Simulation summary

KNaPH (P3m1), +3% uniaxial strain along [11-20], other dimensions held
functional: DFT (r2SCAN)
reciprocal of the direction-averaged inverse hole effective mass: 1.167 mₑ
E$_{strain}$: 2.832 meV per atom
applied uniaxial stress (σ > 0 for tension): 1.302 GPa

RuCu$_8$ intermetallic (I4/mmm)
functional: DFT (LDA)
remark: doubtful: it includes the strain energy of another functional's geometry
formation energy from the elements: 0.17 eV per atom

C$_6$H$_{22}$Br$_4$N$_2$Sn (P$\bar{1}$)
functional: DFT (LDA)
reciprocal of the direction-averaged inverse hole effective mass: 2.670 mₑ

yttrium hexaboride (Pm$\bar{3}$m), uniaxial ε_[111] = +3%, ε$_⊥$ = 0
functional: AM05
density of states N(E) averaged over approximately E$_F$ ± 0.2 eV: 0.124 states/eV per atom

BaOsF$_6$ (barium osmium fluoride) (R$\bar{3}$m), at 10 GPa
functional: rMS-RPBEl
maximum spin magnetic moment on a single atom: 1.603 μ_B

MgAgZn$_2$Te$_4$ (magnesium silver zinc telluride) (Ama2)
functional: SOGGA
atomic volume: 29.4 Å^3/atom

Sn$_2$CdO$_3$ (tin cadmium oxide) (P2$_1$/m)
functional: vdW-DF3-opt1
atomic volume: 17.0 Å^3/atom

CrPd2Ni (I-4m2)
functional: DFT (r2SCAN)
magnetic moment: 0.17 Bohr magnetons per atom

CaPuO$_4$ (calcium plutonium oxide) (R$\bar{3}$m)
functional: hybrid DFT (HSE06)
magnetic moment: 0.33 Bohr magnetons per atom

Ni$_4$Ag$_3$ intermetallic (I4/mmm)
functional: PET-OMat-S (machine-learned potential)
remark: without LO-TO splitting
ω$_{max}$(Γ): 244 cm-1

ZrPd$_3$Si$_5$ (zirconium palladium silicide) (Imm2)
functional: mBEEF
calculated energy gap: 0.00 eV

Pb$_2$ZnGe$_2$O$_7$ (P$\bar{4}$2$_1$m), at 3 GPa
functional: hybrid DFT (HSE06)
calculated lowest direct band-gap energy E$_{dir}$: 3.439 eV
median optical excitation energy: 8.790 eV

Sn$_3$ZrSSe$_7$ (Cm)
functional: rVV10
formation energy from the elements: -0.57 eV per atom

Hf$_2$FeCo$_6$ intermetallic (C2/m), +3% (010) biaxial strain
functional: DFT (PBEsol)
first-shell Fe bond distance (max.): 2.475 Å
strain along the (010) plane normal: -2.691 %

CsKCd$_2$As$_2$ (cesium potassium cadmium arsenide) (P3m1), at the lattice parameters of CsKPb$_2$As$_2$
functional: HSEsol
calculated energy gap: 0.00 eV

LuSe$_2$ (lutetium selenide) (Pmmn), under uniaxial strain of +3% in the [100] direction
functional: DFT (PBEsol)
atomic volume: 21.4 Å^3/atom

Co$_2$PtAl$_4$ intermetallic (Imm2)
functional: DFT (PBEsol)
density of states N(E) averaged over approximately E$_F$ ± 0.2 eV: 0.490 states/eV per atom
Hill-averaged shear modulus G$_H$: 61.96 GPa
Hill Young's modulus E$_H$: 163.8 GPa
polycrystalline Poisson's ratio ν (Hill average): 0.322
speed of sound (longitudinal, polycrystalline): 5.586 km s⁻¹
transverse elastic wave velocity in the polycrystal: 2.861 km s⁻¹

niobium disulfide (R$\bar{3}$m), uniaxial ε_[11$\bar{2}$0] = -3%, ε$_⊥$ = 0
functional: HSE06+D3(BJ)
calculated energy gap: 0.00 eV
observed: unstrained NbS2 (2H, P63/mmc): band gap = 0 eV (a metal, no gap)

Na$_4$CdZnSn$_2$ intermetallic (C2/m)
functional: optB86b-vdW
remark: doubtful: it includes the strain energy of another functional's geometry
formation energy from the elements: -0.18 eV per atom

Cs4NaLiB2P4 (Cm)
functional: DFT (PBEsol)
effective mass of electrons: 0.51 mₑ

LiCuS (lithium copper sulfide) (Pnma)
functional: DFT (PBEsol)
effective mass of electrons: 0.28 mₑ

Al$_5$P$_2$AsSb$_2$ (Imm2), at 3 GPa
functional: DFT (r2SCAN)
reciprocal of the direction-averaged inverse hole effective mass: 0.275 mₑ

La$_2$Ag$_2$ZnCd intermetallic (P$\bar{3}$m1)
functional: MACE-MPA-0 (machine-learned potential)
incompressibility: 51 GPa

Sr$_3$Zn$_6$Al$_3$PbGe$_2$ (Fmm2)
functional: PET-OMat-S (machine-learned potential)
remark: without LO-TO splitting
ω$_{max}$(Γ): 298 cm-1

Ba4NiBiO8 (Cmmm)
functional: PBEsol+DMFT
calculated energy gap: 0.00 eV

NiZrGeAs (P4/nmm)
functional: DFT (LDA)
density of states N(E) averaged over approximately E$_F$ ± 0.2 eV: 0.808 states/eV per atom
maximum spin magnetic moment on a single atom: 0.000 μ_B

hcp aluminum, +1.8% shear deformation between [0001] and [11$\bar{2}$0]
functional: DFT (r2SCAN)
density of states N(E) averaged over approximately E$_F$ ± 0.2 eV: 0.388 states/eV per atom
average electron speed at the Fermi level: 14.97 10⁵ m/s

CsRbPtC$_2$ (cesium rubidium platinum carbide) (P3m1)
functional: MACE-MPA-0 (machine-learned potential)
Hill-averaged shear modulus G$_H$: 13.87 GPa
Hill Young's modulus E$_H$: 36.95 GPa
elastic stiffness constant C$_{11}$: 34.70 GPa
elastic stiffness constant C$_{12}$: 20.84 GPa
elastic stiffness constant C$_{13}$: 5.85 GPa
elastic stiffness constant C$_{33}$: 289.5 GPa

Mg2Pt4B (Cmmm), at 6 GPa
functional: DFT (r2SCAN)
atomic volume: 14.4 Å^3/atom

cubic trivanadium silicide, +0.75% shear deformation between [110] and [001]
functional: MACE-MPA-0 (machine-learned potential)
E$_{strain}$: 0.165 meV per atom
stress in shear: 0.556 GPa

UIr$_2$Ge$_2$ (uranium iridium germanide) (I4/mmm)
functional: hybrid DFT (HSE06)
remark: not the ground state
magnetic moment: 0.60 Bohr magnetons per atom

NaCuBrI (P3m1)
functional: DFT (r2SCAN)
calculated lowest direct band-gap energy E$_{dir}$: 1.817 eV